Simulation summary

## YZn2Ge2 [Cmcm], (001) surface, 4.0 Å film
mBEEF results
remark: doubtful
work function: 4.39 eV

## Rh8Sn [I4/mmm], (001) slab, 7.7-Å-thick slab
HSE06 hybrid DFT results
work function: 5.06 eV

## samarium oxysulfide [P-3m1], (10-11) slab, 5.9-Å-thick slab
DFT (PBEsol) results
work function: 2.32 eV

## Hf2PdPt3, (110) film, ca. 7 Å thick, outermost palladium exchanged for rhodium
HSE06 hybrid DFT results
work function: 4.55 eV

## Ta6Nb, (100) film, about 10 Å thick ({210} on the underlying cubic axes), with Hf for the outermost Ta
mBEEF results
work function: 3.68 eV

## La4Sc [I4/mmm], (101) slab, 3.6-Å-thick slab
r2SCAN meta-GGA results
work function: 2.91 eV

## CuH2Ti2 [I4/mmm], (100) slab, 6.2-Å-thick slab
r2SCAN meta-GGA results
work function: 3.97 eV

## L21 GaMnRu2, (110) slab, 6.3-Å-thick slab
r2SCAN meta-GGA results
remark: not the ground state
work function: 4.60 eV

## Ag2Al [P21/m], (010) slab, 6.0-Å-thick slab
TM results
work function: 4.16 eV

## NTa2Zr [P4/nmm], (100) slab, 4.9-Å-thick slab
BEEF-vdW results
work function: 3.65 eV

## AlCu [P21/m], (010) surface, 10.0 Å film
r2SCAN meta-GGA results
work function: 4.72 eV

## L12 Tl3Y, (111) slab, 8.1-Å-thick slab
HSE06 hybrid DFT results
work function: 3.77 eV

## C2NY6 [C2/m], (010) slab, 3.5-Å-thick slab
r2SCAN meta-GGA results
work function: 2.80 eV

## GeTi2 [I4/mcm], (101) slab, 15.6-Å-thick slab
r2SCAN meta-GGA results
work function: 3.64 eV

## double perovskite CoLa2O6Pt, (010) slab, 8.7-Å-thick slab
optB88-vdW results
work function: 4.86 eV

## GeSSe, point defect As_Se in a sheet, 5.56% As-doped
DFT (PBEsol) results
remark: doubtful
work function: 3.95 eV

## Ge2NiY [Cmcm], (100) slab, 8.1-Å-thick slab
DFT (PBEsol) results
work function: 4.08 eV

## TaNb2Mo3 [Pmma], (100) surface, 9.1 Å film
HSE12s+SOC results
work function: 4.68 eV

## InLa4Te3 [I4/mmm], (100) slab, 9.6-Å-thick slab
DFT (PBEsol) results
work function: 3.18 eV

## C4NiSc3 [Immm], (100) slab, 6.8-Å-thick slab
r2SCAN+rVV10 results
work function: 3.87 eV

## AgAu5 [Cmmm], (100) slab, 12.4-Å-thick slab
PBEsol+D3(BJ) results
work function: 4.90 eV

## Zr5TiZn4 [P4/mmm], (110) surface, 6.9 Å film
HSE06 hybrid DFT results
work function: 4.07 eV

## AgAu3 [P-6m2], (11-20) slab, 7.1-Å-thick slab
DFT-LDA results
work function: 5.18 eV

## CuOPU [P4/nmm], (100) slab, 3.7-Å-thick slab
LDA+U results
work function: 4.18 eV

## MnPt3Cu [Cmcm], (001) surface, 7.7 Å film
HSE12s results
remark: not the ground state
work function: 4.81 eV

## Co3Rh [Pm-3m], (311) slab, 4.3-Å-thick slab
PBEsol+SOC results
work function: 4.78 eV

## InLaMgSr [P4mm], (110) slab, 8.4-Å-thick slab
DFT (PBEsol) results
work function: 3.09 eV

## Sc5SeS5 [C2/m], (100) surface, 5.5 Å film
v2-sregTM results
work function: 3.55 eV

## AuIrTi4 [P4/mmm], (110) slab, 4.3-Å-thick slab
mTASK results
work function: 3.39 eV

## Ag7Cu2 [P-1], (001) slab, 12.0-Å-thick slab
HSE06 hybrid DFT results
work function: 4.22 eV

## CrRh2 [Cmcm], (001) slab, 10.5-Å-thick slab
HSE06 hybrid DFT results
work function: 4.88 eV

## full-Heusler PbPd2Sc, (110) slab, 4.7-Å-thick slab
r2SCAN meta-GGA results
work function: 3.85 eV